Calculated properties

B2GP-PLYP-D3(BJ)//ωB97X-D3(BJ) predicts that the gas-phase dissociative ionization e⁻ + SiH2(tBu) → SiH2⁺ + tBu + 2 e⁻ (remark: not checked against measurements) has a thermodynamic threshold (T = 0 K) of 11.30 eV.